Calculated properties

AlZnPS (Pna2$_1$)
functional: HSE
calculated bandgap: 3.4 eV

SnPt$_2$Pd$_4$Si$_2$ (Pm)
functional: r²SCAN
calculated bandgap: 0.0 eV

Mg$_2$Pt$_2$SnO$_{10}$H$_4$ (R$\bar{3}$)
functional: HSE
calculated bandgap: 3.9 eV

Sc$_2$B$_3$C$_3$ (P6$_3$/mcm)
functional: r²SCAN
calculated bandgap: 0.0 eV

AlBe$_3$N$_3$ (R3m)
functional: HSE
calculated bandgap: 4.9 eV

TaAsO4 (P21/c)
functional: HSE
calculated bandgap: 3.9 eV

ReV$_3$Hf$_2$ (P6$_3$/mmc)
functional: r²SCAN
calculated bandgap: 0.0 eV

InCdAgSe$_3$ (Cm)
functional: r2SCAN+rVV10
calculated bandgap: 0.2 eV

Zr$_3$Ca$_2$Ge$_4$ (P2$_1$/c)
functional: GGA-PBEsol
calculated bandgap: 0.0 eV

Sr2As7I (P213)
functional: HSE
calculated bandgap: 2.2 eV

Mo$_3$Li$_2$Se$_4$ (R$\bar{3}$)
functional: HSE
calculated bandgap: 2.0 eV

ZnCd$_2$MgTe$_4$ (P$\bar{4}$m2)
functional: HSE
calculated bandgap: 2.0 eV

Ga$_{27}$As$_{25}$N$_2$ (P1)
functional: HSE
calculated bandgap: 0.8 eV

TbYF6 (P321)
functional: HSE
remark: 4f levels left out
calculated bandgap: 10.1 eV

Nb$_4$ZnS$_8$ (P6$_3$/mmc)
functional: r²SCAN
calculated bandgap: 0.0 eV

GeNb$_4$S$_8$ (P6$_3$/mmc)
functional: r2SCAN+rVV10
calculated bandgap: 0.0 eV

Na$_2$Ca$_2$S$_3$O$_{12}$ (I2$_1$3)
functional: GGA-PBEsol
calculated bandgap: 5.3 eV

Ag$_2$BaSiSe$_4$ (P3$_1$21)
functional: HSE
calculated bandgap: 2.2 eV
experiment: Ag2BaSiSe4 (tetragonal, I-42m): band gap = 1.83 eV

HfCu$_2$K$_2$Te$_4$ (C222)
functional: HSE
calculated bandgap: 1.9 eV

Be$_8$CaN$_6$ (C2/m)
functional: r2SCANh
calculated bandgap: 3.8 eV

Na$_{21}$Sr$_2$O(CN$_2$)$_{11}$(NH$_2$) (P1)
functional: HSE
calculated bandgap: 4.3 eV

elpasolite GaNaRb$_2$F$_6$
functional: DD-r2SCANH with spin-orbit coupling
calculated bandgap: 12.5 eV

BiBa$_2$TlO$_6$ (P2$_1$/c)
functional: r²SCAN
calculated bandgap: 0.4 eV

KGe$_3$As$_3$ (C2/m)
functional: r2SCAN+rVV10
calculated bandgap: 1.1 eV